zinc-blende Si0.5Ge0.5, Ga dopant on a Si site (GaSi), 1 out of 16
functional: r2SCAN meta-GGA
cell parameter a: 5.551 Å
doped-site bond distance d_avg, averaged over the 4 nearest neighbours: 2.426 Å
relative change in volume per atom: 0.386 %